Simulation summary

We ran PBE on La4AgHgCu2Sb8 in I-42m (-3% uniaxial strain along [001], other dimensions held) and found that its σ (uniaxial, tension positive) is -2.583 GPa.
When NiCo$_5$Ti$_4$ in P4/mmm (ε_[100] = +1.6%, uniaxial) is calculated with PBE, the σ (uniaxial, tension positive) is 1.873 GPa.